Simulation summary

* L12 CrPd$_{3}$, +1.6% biaxial strain in (001), no Poisson relaxation: HSE net magnetic moment 0.16 μB per atom
* ordered TaGa$_{0.75}$Al$_{0.25}$ (Pmm2, orthorhombic), +0.5% uniaxial strain parallel to [001]: MACE-MPA-0 (machine-learned potential) volume 16.4 Å³ per atom
* Al$_{5}$Ni$_{4}$Ti (P4/mmm, tetragonal), -1% (001) biaxial strain: HSE12 density of states within about 0.2 eV of the Fermi level 0.248 states/eV per atom
* Ga$_{2}$LaPt$_{2}$ (P4/nmm, tetragonal): PET-OMAD-S (machine-learned potential) volume 19.0 Å³ per atom
* Hf$_{3}$Nb$_{3}$Pt$_{2}$ (Pmm2, orthorhombic): r²SCAN+SOC formation energy -0.56 eV per atom
* Fe$_{3}$Ni$_{6}$PdPt$_{2}$ (Pmm2, orthorhombic): GGA-PBEsol lattice constant a 3.614 Å, lattice constant b 3.649 Å, lattice constant c 10.82 Å, density 11.82 g/cm³, mean distance to the nearest neighbour 2.517 Å
* C2Br6Se (P21/m), at 3 GPa: rev-vdW-DF2 volume 25.0 Å³ per atom
* AgCl$_{6}$Cs$_{2}$Rh (Fm$\bar{3}$m, cubic): GGA-PBEsol volume 25.2 Å³ per atom